First-principles data

crystal	case	theory	remark	C_Q(⁷¹Ga) [MHz]	EFG tensor asymmetry
InGaZnO$_4$ with an amorphous structure	Ga atom (neighbours O at 1.85, 1.85 and 1.87 Å; H at 1.61 Å; nearest metal Zn at 2.93 Å; 1.61 Å from the defect) at an O vacancy holding one H (charge -1; as H on metal; the missing O was bonded to 1 Ga and 2 Zn; nearest metals Ga at 1.7 Å, Zn at 1.9 Å, Zn at 2.1 Å, Ga at 3.2 Å and Ga at 3.6 Å)	LAK on r²SCAN geometries	such values missed their lab check; a learned potential made the glass; it may ionize in a larger cell; metals trap two of the electrons, and in HSE06 such forms are almost never as stable as charge +1	-8.5	0.57